Computed values

* dhcp FeH in P63/mmc: PBEsol+DMFT largest lasting moment of a d shell in the paramagnet 1.481 μB, largest instantaneous moment of a d shell 2.201 μB, mass enhancement of the quasiparticles 3.185
* BaPt2Au3 in P6/mmm, #191: r2SCAN meta-GGA (remark: doubtful) density of states within about 0.4 eV of the Fermi level 0.358 states/eV per atom
* magnesium cyanamide (MgCN2) in R-3m, #166, chromium-on-magnesium substitution (CrMg), 1 out of 16: DFT-LDA net spin moment of the cell 4 μB, largest spin moment on one atom 3.541 μB
* Sr2AgGa in Amm2, #38, barium-on-strontium substitution (BaSr) (next to 4 Ag and 3 Ga), 1 out of 12: BEEF-vdW (remark: doubtful: it includes the strain energy of another functional's geometry) substitution energy 0.09 eV